At the RPBE level, the Σ9(221)[11̄0] STGB in CsCl-type NiAl with Cl substituted for Al (1.35 solute atoms/nm²) (remark: not checked against measurements; a lower structure may exist) shows a segregation energy from the same sort of site in bulk NiAl (negative if bound) at the most stable site of -1.50 eV.